Simulation summary

Cd₇ZnS₆Se₂ in P3m1 by PBEsol => hole mass (harmonic mean over directions) 0.367 m_e
C₂₄H₁₆S₂ in P2₁/c by LDA => hole mass (harmonic mean over directions) 2.783 m_e
C₃₂H₃₀O₈S₂ in P1̄, external pressure of 2 GPa by r2SCAN+D3(BJ) (remark: doubtful) => hole mass (harmonic mean over directions) 6.245 m_e
Pb₄CdS₃Se₂ in R3m by PBEsol => hole mass (harmonic mean over directions) 0.203 m_e
TiO2(B) in C2/m by PBEsol (remark: doubtful) => hole mass (harmonic mean over directions) 3.801 m_e [measured: TiO2 (anatase, I41/amd): hole mass 0.8 m_e]
Pb₂CdO₂I₂ in C2/m by vdW-DF-cx => hole mass (harmonic mean over directions) 1.002 m_e, shear modulus (Hill average) 18.62 GPa, Young's modulus (Hill average) 48.29 GPa, Poisson's ratio (Hill average) 0.297
α-bismuth sesquioxide in P2₁/c by r²SCAN => hole mass (harmonic mean over directions) 1.174 m_e
C₈H₁₆N₂O₈S₂ in P1̄, uniaxial strain ∥ [001]: -1% by rVV10 (remark: doubtful) => hole mass (harmonic mean over directions) 8.006 m_e
Ca₄H₆BrCl in C2/m, uniaxial strain ∥ [010]: +1.5% by r²SCAN => hole mass (harmonic mean over directions) 0.273 m_e, energy relative to the unstrained cell 0.621 meV/atom, uniaxial stress, positive in tension 1.026 GPa
CdZn₅Se₄Te₂ in P31m, ε_biax = +1.6% in the (0001) plane by r²SCAN => hole mass (harmonic mean over directions) 0.272 m_e, energy relative to the unstrained cell 4.344 meV/atom, mean in-plane stress, positive in tension 1.790 GPa
CsRbMgI4 in Cmmm by r²SCAN (remark: doubtful) => hole mass (harmonic mean over directions) 1.168 m_e
CaNbVO6 in Cm, +4.5% shear strain between [010] and [100] by PBEsol (remark: doubtful) => hole mass (harmonic mean over directions) 3.301 m_e
Sn₂SSe, freestanding sheet, +1.5% in-plane biaxial strain by PBEsol => hole mass (harmonic mean over directions) 0.180 m_e, energy relative to the unstrained cell 3.546 meV/atom, mean in-plane stress, positive in tension 0.853 N/m
Ba₂GaO₃Br in P4/nmm by PBEsol => hole mass (harmonic mean over directions) 1.825 m_e
GaSb₂Se in C2/m by r²SCAN => hole mass (harmonic mean over directions) 0.443 m_e
CdPb4Te2Se3 in Cm by r²SCAN (remark: doubtful) => hole mass (harmonic mean over directions) 0.353 m_e